Simulation summary

Q: What does r2SCAN+rVV10 give for Rb2Na2SeS (space group P4mm)?
A: The rubidium 4p occupation number per atom is 6.0, the centroid of the occupied Rb 4p PDOS (E_VBM = 0) is -10.73 eV, the selenium 4p occupation number per atom is 5.4, the centroid of the occupied Se 4p PDOS (E_VBM = 0) is -0.60 eV, the sulfur 3p occupation number per atom is 5.4 and the centroid of the occupied S 3p PDOS (E_VBM = 0) is -0.68 eV.

Q: What does r2SCAN meta-GGA give for WCuAl2 (space group Cmmm)?
A: The tungsten 5d occupation number per atom is 5.3, the occupied W 5d band center relative to the Fermi level is -2.66 eV, the copper 3d occupation number per atom is 9.7, the occupied Cu 3d band center relative to the Fermi level is -3.68 eV, the aluminum 3p occupation number per atom is 2.3 and the occupied Al 3p band center relative to the Fermi level is -4.30 eV.

Task: estimate the r2SCAN meta-GGA result for Nb2V4Zn3C3 (space group C2/c).
Answer: carbon 2p occupation number per atom 3.3 and occupied C 2p band center relative to the Fermi level -4.54 eV

Task: estimate the r2SCAN meta-GGA result for La2IrCuSn4 (space group Amm2).
Answer: copper 3d occupation number per atom 9.7, occupied Cu 3d band center relative to the Fermi level -3.43 eV, tin 5s occupation number per atom 1.4, occupied Sn 5s band center relative to the Fermi level -7.78 eV, tin 5p occupation number per atom 2.8 and occupied Sn 5p band center relative to the Fermi level -2.96 eV

Q: What does r2SCAN meta-GGA give for Sc2Ni5As3 (space group Cmc2_1)?
A: The scandium 3d occupation number per atom is 2.0, the occupied Sc 3d band center relative to the Fermi level is -2.66 eV, the nickel 3d occupation number per atom is 8.9, the occupied Ni 3d band center relative to the Fermi level is -2.00 eV, the arsenic 4s occupation number per atom is 1.6 and the occupied As 4s band center relative to the Fermi level is -12.48 eV.

Task: estimate the r2SCAN meta-GGA result for Ti2MnCu (space group P4/mmm).
Answer: titanium 3d occupation number per atom 2.9, occupied Ti 3d band center relative to the Fermi level -1.96 eV, manganese 3d occupation number per atom 6.0, occupied Mn 3d band center relative to the Fermi level -1.62 eV, copper 3d occupation number per atom 9.6 and occupied Cu 3d band center relative to the Fermi level -3.62 eV

Q: What does r2SCAN meta-GGA give for Mg3Sn(CO3)4 (space group R32)?
A: The oxygen 2p occupation number per atom is 4.9 and the centroid of the occupied O 2p PDOS (E_VBM = 0) is -4.24 eV.

Task: estimate the r2SCAN+rVV10 result for chromium(VI) oxide (space group Ama2).
Answer: chromium 3d occupation number per atom 3.9, centroid of the occupied Cr 3d PDOS (E_VBM = 0) -3.74 eV, oxygen 2p occupation number per atom 4.5 and centroid of the occupied O 2p PDOS (E_VBM = 0) -2.36 eV

Q: What does r2SCAN+rVV10 give for Na3Tl3PdBr8 (space group C2/m)?
A: The thallium 6s occupation number per atom is 1.9, the centroid of the occupied Tl 6s PDOS (E_VBM = 0) is -3.76 eV, the thallium 6p occupation number per atom is 0.8, the palladium 4d occupation number per atom is 8.9, the centroid of the occupied Pd 4d PDOS (E_VBM = 0) is -1.84 eV and the bromine 4p occupation number per atom is 5.5.

Q: What does r2SCAN+rVV10 give for K3PuP2S8 (space group P21/c)?
A: The potassium 3p occupation number per atom is 6.0, the centroid of the occupied K 3p PDOS (E_VBM = 0) is -13.81 eV, the plutonium 6d occupation number per atom is 2.0, the plutonium 5f occupation number per atom is 5.3, the centroid of the occupied Pu 5f PDOS (E_VBM = 0) is -0.72 eV and the phosphorus 3p occupation number per atom is 2.8.

Task: estimate the r2SCAN meta-GGA result for Sr3MgAg3 (space group C2/m).
Answer: silver 4d occupation number per atom 9.9 and occupied Ag 4d band center relative to the Fermi level -5.08 eV

Q: What does r2SCAN meta-GGA give for NbFeIrGa (space group F-43m)?
A: The niobium 4d occupation number per atom is 4.2, the occupied Nb 4d band center relative to the Fermi level is -3.33 eV, the iron 3d occupation number per atom is 6.8, the occupied Fe 3d band center relative to the Fermi level is -2.06 eV, the iridium 5d occupation number per atom is 7.9 and the occupied Ir 5d band center relative to the Fermi level is -3.68 eV.

Q: What does r2SCAN meta-GGA give for TiVRhAl (space group F-43m)?
A: The aluminum 3p occupation number per atom is 2.6 and the centroid of the occupied Al 3p PDOS (E_VBM = 0) is -3.14 eV.

Q: What does r2SCAN+rVV10 give for Ag2PSe5 (space group P1)?
A: The silver 4d occupation number per atom is 9.8, the occupied Ag 4d band center relative to the Fermi level is -3.84 eV, the phosphorus 3p occupation number per atom is 3.0, the selenium 4p occupation number per atom is 4.3 and the occupied Se 4p band center relative to the Fermi level is -3.21 eV.

Q: What does r2SCAN+rVV10 give for CuPdTe4 (space group P2/m)?
A: The copper 3d occupation number per atom is 9.7, the occupied Cu 3d band center relative to the Fermi level is -3.23 eV, the palladium 4d occupation number per atom is 9.1, the occupied Pd 4d band center relative to the Fermi level is -3.82 eV, the tellurium 5s occupation number per atom is 1.9 and the occupied Te 5s band center relative to the Fermi level is -11.61 eV.

Q: What does r2SCAN+rVV10 give for tellurium(II) bromide (space group P1)?
A: The tellurium 5s occupation number per atom is 1.9, the centroid of the occupied Te 5s PDOS (E_VBM = 0) is -11.10 eV, the tellurium 5p occupation number per atom is 3.4, the bromine 4p occupation number per atom is 5.3 and the centroid of the occupied Br 4p PDOS (E_VBM = 0) is -1.97 eV.

Q: What does r2SCAN meta-GGA give for VNi4Ga3 (space group P4/mmm)?
A: The vanadium 3d occupation number per atom is 3.9, the occupied V 3d band center relative to the Fermi level is -2.13 eV, the nickel 3d occupation number per atom is 8.9, the occupied Ni 3d band center relative to the Fermi level is -2.34 eV, the gallium 4s occupation number per atom is 1.1 and the occupied Ga 4s band center relative to the Fermi level is -7.89 eV.

Q: What does r2SCAN meta-GGA give for YSc2Rh4Zn (space group R-3m)?
A: The yttrium 4d occupation number per atom is 2.1, the occupied Y 4d band center relative to the Fermi level is -2.84 eV, the scandium 3d occupation number per atom is 1.8, the occupied Sc 3d band center relative to the Fermi level is -2.59 eV, the rhodium 4d occupation number per atom is 8.5 and the occupied Rh 4d band center relative to the Fermi level is -2.55 eV.

Task: estimate the r2SCAN meta-GGA result for CoRu3 (space group P6_3/mmc).
Answer: cobalt 3d occupation number per atom 7.7, occupied Co 3d band center relative to the Fermi level -2.48 eV, ruthenium 4d occupation number per atom 7.2 and occupied Ru 4d band center relative to the Fermi level -3.40 eV

Q: What does r2SCAN meta-GGA give for Ti2GaB2 (space group Cmmm)?
A: The titanium 3d occupation number per atom is 2.9, the occupied Ti 3d band center relative to the Fermi level is -2.66 eV, the gallium 4s occupation number per atom is 1.0, the occupied Ga 4s band center relative to the Fermi level is -7.94 eV, the gallium 4p occupation number per atom is 2.3 and the occupied Ga 4p band center relative to the Fermi level is -3.95 eV.

Task: estimate the r2SCAN meta-GGA result for YSc2Ir3 (space group P4/mmm).
Answer: yttrium 4d occupation number per atom 2.2, occupied Y 4d band center relative to the Fermi level -2.90 eV, scandium 3d occupation number per atom 1.8, occupied Sc 3d band center relative to the Fermi level -2.91 eV, iridium 5d occupation number per atom 8.1 and occupied Ir 5d band center relative to the Fermi level -2.85 eV

Task: estimate the r2SCAN meta-GGA result for Mn7GaN2 (space group P4/mmm).
Answer: nitrogen 2p occupation number per atom 4.4 and occupied N 2p band center relative to the Fermi level -6.56 eV

Q: What does r2SCAN+rVV10 give for Ag2CdSnSe3S (space group Cm)?
A: The tin 5p occupation number per atom is 2.0, the selenium 4p occupation number per atom is 4.8, the centroid of the occupied Se 4p PDOS (E_VBM = 0) is -2.86 eV, the sulfur 3p occupation number per atom is 4.9 and the centroid of the occupied S 3p PDOS (E_VBM = 0) is -3.31 eV.

Task: estimate the r2SCAN meta-GGA result for PdTiO4 (space group I4_1md).
Answer: palladium 4d occupation number per atom 7.8, centroid of the occupied Pd 4d PDOS (E_VBM = 0) -4.07 eV, titanium 3d occupation number per atom 1.9, centroid of the occupied Ti 3d PDOS (E_VBM = 0) -3.86 eV, oxygen 2p occupation number per atom 4.8 and centroid of the occupied O 2p PDOS (E_VBM = 0) -3.22 eV